Calculated properties

Crystal; Symmetry; Case; Method; Remark; Result
MgHg2STe2; Cm; neutral antisite mercury on the magnesium sublattice (HgMg), 36-atom cell, from the pure elements; DFT-r2SCAN; -; defect formation energy 2.0 eV
Y8Ti; I4/mmm; (101) surface, 8.8 Å film; DFT-PBEsol; -; workfunction 2.9 eV
paraelectric SbSI; Pnma; Cd substituting for Sb, 1 in 8; r2SCAN+D3(BJ); -; substitution energy E_sub 0.6 eV
CaSnSeS; I-4m2; -; DFT-r2SCAN; -; "density 4.407 g/cm3; average nearest-neighbor distance ⟨dNN⟩ 2.885 Å; cell parameter a 5.883 Å; lattice parameter c 11.75 Å; average distance d_avg from S to the 6 nearest atoms 2.917 Å; average distance d_avg from Se to the 6 nearest atoms 2.965 Å"
HfIrCoIn(110); F-43m; 4.5 Å film; DFT (LDA); -; workfunction 4.4 eV
Ti3Ru4Zn(11-20); R-3m; 4.3 Å film; DFT-r2SCAN; -; workfunction 4.5 eV
WMo2Ge3Si3; Cm; vanadium dopant on a molybdenum site (next to 6 Ge and 4 Si), 1 in 6; DFT-HSE06; -; substitution energy E_sub 0.2 eV
Ba3RaTe4; Pm-3m; -; DFT-PBEsol; -; low-frequency dielectric constant 13
GaAlSb2(100); Pca2_1; 15.0 Å film; rev-vdW-DF2; -; ionization potential (IP) 4.7 eV
Pd8SbP2; C2/m; (100) surface, 7.1 Å film; DFT-HSE06; -; mean density of states in a window of roughly ±0.2 eV centred on EF 0.360 states/eV per atom
AgCu3; P4/mmm; -; BEEF-vdW; doubtful; Fermi velocity averaged over the Fermi surface 9.337 10⁵ m/s
TiTaCr4; F-43m; neutral antisite titanium on the chromium sublattice (TiCr), 24-atom cell; DFT-HSE06; -; mean density of states in a window of roughly ±0.4 eV centred on EF 0.382 states/eV per atom
Ba2TaAs3(100); Cmcm; 6.4 Å film; DFT-HSE06; -; theoretical VBM–CBM gap 0.0 eV
BaSr(10-10); P-3m1; 11.0 Å film; DFT-r2SCAN; doubtful; mean density of states in a window of roughly ±0.2 eV centred on EF 1.719 states/eV per atom
Hf4CuP(101); P4/mcc; 8.1 Å film; MACE-MPA-0 (machine-learned potential); -; E_surf 1.7 J/m^2
ZrMnGa5; P4/mmm; neutral antisite zirconium on the gallium sublattice (ZrGa) (11-fold site), 28-atom cell; PBEsol+DMFT; -; "largest paramagnetic-state d-shell local moment at long times 1.929 μB; largest instantaneous d-shell magnetic moment 2.567 μB"
Sc5Al3(110); P4/mmm; 11.0 Å film; DFT-PBEsol; -; mean density of states in a window of roughly ±0.2 eV centred on EF 1.190 states/eV per atom
Sn2GeTe4; C2/m; -; DFT-r2SCAN; -; bulk modulus 37 GPa
Mg5In; Amm2; -; SevenNet-0 (machine-learned potential); -; E_form 0.0 eV atom⁻¹
SrMnIrP2; I-4m2; -; DFT-PBEsol; -; lowest optical-branch frequency at the BZ center (negative for an imaginary mode) 102.5 cm-1
Ir2Co2NiAl5; P2/m; -; DFT-HSE06; -; mean density of states in a window of roughly ±0.2 eV centred on EF 0.227 states/eV per atom
IrCo6Ni; P-6m2; neutral Co vacancy (site 1 of 2), 24-atom cell; DFT-r2SCAN; -; "mean density of states in a window of roughly ±0.4 eV centred on EF 0.825 states/eV per atom; electron spin polarization in an energy window around EF -59.60 %; net μ_spin per cell 35.88 μB; maximum atom-resolved spin moment 2.022 μB"
TlGeSbBr6; P312; -; DFT-HSE06; -; E_form -0.7 eV atom⁻¹
CaLa4Se5; I4/m; Cl substituting for Se (next to 1 Ca and 5 La), 1 in 15; N12; -; mean density of states in a window of roughly ±0.4 eV centred on EF 0.866 states/eV per atom